DFT results

[DFT (r2SCAN)] WTeO5 (space group Pc): formation energy = -1.7 eV/atom
[r²SCANh] RuPb2H6 (space group Fm-3m): formation energy = 0.1 eV/atom
[DFT (r2SCAN)] rhombohedral Ba3Y4O9 (space group #167): formation energy = -3.5 eV/atom
[r²SCAN+rVV10] orthorhombic Cs2PtTe2 (space group #71): formation energy = -1.0 eV/atom
[r²SCAN+rVV10] Sr(SeCN)2 (space group C2/c): formation energy = -0.4 eV/atom
[DFT (r2SCAN)] Na6Mn5Te8 (space group Cm): formation energy = -0.9 eV/atom
[DFT (PBEsol)] zinc-blende PdH: formation energy = -0.2 eV/atom
[r²SCAN+rVV10] tetragonal ordered Cs0.5Li0.5CrAs (space group #129): formation energy = -0.4 eV/atom
[DFT (r2SCAN)] SrLuScO4 (space group Cmc21): formation energy = -3.6 eV/atom
[DFT (r2SCAN)] orthorhombic RbCrI3 (space group #62): formation energy = -1.0 eV/atom
[DFT (r2SCAN)] orthorhombic CaLu2HfO6 (space group #31): formation energy = -3.6 eV/atom
[DFT (r2SCAN)] Na2Rh2GaAs (space group P4mm): formation energy = -0.6 eV/atom
[r²SCAN+rVV10] tetragonal FeTaO4 (space group #109): formation energy = -2.5 eV/atom
[DFT (r2SCAN)] tetragonal Co3Rh5 (space group #123): formation energy = 0.0 eV/atom
[DFT (r2SCAN)] rhombohedral Li2Mn3Te2O12 (space group #148): formation energy = -1.7 eV/atom
[r²SCAN+U] monoclinic CsWCl6 (space group #15): formation energy = -1.4 eV/atom
[DFT (r2SCAN)] CO2 (space group Pa-3): formation energy = -1.4 eV/atom
[DFT (r2SCAN)] monoclinic Ag6Ni5O8 (space group #10): formation energy = -0.7 eV/atom
[HSEsol] B2 BaTe: formation energy = -1.9 eV/atom [expt.: BaTe (Fm-3m): formation enthalpy = -269.6 kJ/mol]
[HSE06+D3] orthorhombic BeIBr (space group #36): formation energy = -0.8 eV/atom
[DFT (PBE)] tetragonal BaMnSbF (space group #129): formation energy = -1.7 eV/atom
[hybrid DFT (HSE06)] hexagonal CsI (space group #187): formation energy = -1.7 eV/atom [expt.: CsI (B2, Pm-3m): formation enthalpy = -346.6 kJ/mol (298.15 K)]
[r²SCAN+rVV10] trigonal K2CrF6 (space group #164): formation energy = -3.1 eV/atom
[DFT (r2SCAN)] monoclinic Na2Ag4S3 (space group #12): formation energy = -0.5 eV/atom